formula & case & theory & remark & result \\
\hline
TiCl$_4$ on the 0.25 ML fcc-O (2×2) precovered Ir(111) surface & intact molecule, surface coverage 0.98 nm^-2 & rev-vdW-DF2 & - & shortest bond from adsorbate Ti to surface O 1.98 Å \\
Ti(NMe2)4 adsorbed on Ru(0001), with a quarter layer of O in hcp hollows (2×2) & intact molecule, surface coverage 0.99 nm^-2 & vdW-DF2 & - & shortest bond from adsorbate Ti to surface O 2.02 Å \\
TiI₄ on an a-SiO₂ surface with an OH density of 4.1 nm⁻² & adsorbed without dissociation, 0.69/nm² & r2SCAN+rVV10 & one small patch, and a learned potential made the glass; the surface is metastable, as it has a lower form & shortest bond from adsorbate Ti to surface O 2.21 Å; shortest hydrogen bond (O-H···I, from the surface's H to the acceptor) 2.67 Å; largest change in I-Ti bond length on adsorption 0.176 Å \\
TiI4 adsorbed on hydroxylated α-Al2O3(0001), with 15.3 bridging OH per nm² & coverage 0.73 per nm², intact & r2SCAN+rVV10 & - & shortest bond from adsorbate Ti to surface O 2.14 Å; shortest hydrogen bond (O-H···I, from the surface's H to the acceptor) 2.42 Å; largest change in I-Ti bond length on adsorption 0.361 Å \\
TiCl4 adsorbed on hydroxylated MgO(111), with 13.1 bridging OH per nm² & intact molecule, surface coverage 1.09 nm^-2 & r2SCAN+rVV10 & a bond of the surface opens & shortest bond from adsorbate Ti to surface O 1.75 Å; shortest hydrogen bond (O-H···Cl, from the surface's H to the acceptor) 1.92 Å; largest change in Ti-Cl bond length on adsorption 0.257 Å \\
TiCl$_4$ on OH/H-terminated AlN(10-10), one OH per top Al and one H per top N & intact molecule, surface coverage 1.08 nm^-2 & r2SCAN+rVV10 & the surface is metastable, as it has a lower form & shortest bond from adsorbate Ti to surface O 2.15 Å; shortest hydrogen bond (N-H···Cl, from the surface's H to the acceptor) 2.51 Å; largest change in Ti-Cl bond length on adsorption 0.227 Å \\